First-principles data

[HSE06 hybrid DFT] low-density amorphous InGaZnO4 (4.75 g/cm³) with one O atom replaced by Cl, O site, original bond lengths Ga–O 1.88 Å, In–O 2.10 and 2.22 Å, Zn–O 2.48 Å (remark: a learned potential made the glass; not checked against measurements; one site in one model; may include the glass's own relaxation; includes a lasting rearrangement of the glass): E_CBM - E(-/+) = -0.01 eV